First-principles data

With DFT-PBEsol, we obtain for Zn substituting for Si (site 4 of 5) in SiC (P3m1) (1 in 20) an energy of substitution of 4.31 eV.